According to HSE, cubic K2UBr6 (Fm-3m, No. 225) (remark: doubtful) has a calculated band-gap energy of 0.00 eV.
According to GGA-PBEsol, Fe at the Ga position (FeGa) in rhombohedral InGaZnO4 (R3m, No. 160) (1 out of 7) has a ΔE_sub of 1.99 eV.
At the r²SCAN level, a (100)-oriented tetragonal KNaSmNbO5 surface (P4/nmm, No. 129) (5.6 Å thick film) shows an electron affinity χ of 3.17 eV.
At the GGA-PBEsol level, a (010)-oriented orthorhombic CsRbPdSe2 surface (Imm2, No. 44) (15.2 Å thick film) shows a specific surface energy of 0.39 J/m².
According to r²SCAN, a neutral Ti vacancy in TiNi2Ga (P4/mmm) (32-atom cell) has an avg. 1NN radial relaxation around the defect (+ outward, − inward) of 0.009 Å and a largest displacement magnitude among host-lattice atoms of 0.127 Å.
According to GGA-PBEsol, a (001)-oriented tetragonal Mg2PdSn2 surface (I41/amd, No. 141) (19.6 Å thick film) has a specific surface energy of 0.78 J/m².
At the HSEsol+SOC level, the (100) surface of stannite Cu2HgGeTe4 (I-42m) (12.3 Å film) shows a calculated direct band gap of 0.645 eV.
At the TM level, a two-dimensional crystal of monoclinic ordered Sn0.5Ge0.5Se (P21/c, No. 14) (1 monolayer) shows an electron affinity χ of 3.32 eV.